Calculated properties

* trirutile Al2TeO6: G0W0@r²SCAN theoretical minimum direct gap minus fundamental gap from G0W0, excluding exciton binding 0.00 eV